Computed values

Mg2Zn3SeS4 in Cm, No. 8 / r2SCAN+rVV10 / D_calc: 3.54 g/cm³ / ΔE vs. competing phases: 34 meV/atom / cohesive energy of the solid: 3.57 eV/atom
ordered Ga0.2Al0.8Sb in I-4, No. 82 / r2SCAN+rVV10 / heat of formation: -0.23 eV/atom
Tc2Al in I4/mmm, No. 139, (107) face / DFT (r2SCAN) / E_surf: 2.98 J/m2
ZrWMo in Imma, (010) surface / DFT (r2SCAN) / E_surf: 3.04 J/m2
ordered RuSe0.5S1.5 in P21, No. 4 / hybrid DFT (HSE06) / theoretical band gap Eg: 1.46 eV
ScAu2 in I4/mmm / DFT (r2SCAN) / principal plasma energy ratio ħω_p,mid/ħω_p,max: 1 / solar absorptance αs (flat surface): 51 % / visible light transmittance of a film 10 nm thick: 20 % / plasmonic FOM (−Re ε/Im ε) at 633 nm: 0.00 / R(633 nm): 48 % / ΔR between polarizations at 633 nm: 4 points
FeB-type TiSi, (211) face / DFT (r2SCAN) / work function φ: 4.07 eV
Ba2Sc2O5 in Ima2, No. 46 / PBE0, of the electrons alone, at long wavelengths / birefringence δ: 0.009 / real part of the refractive index: 1.928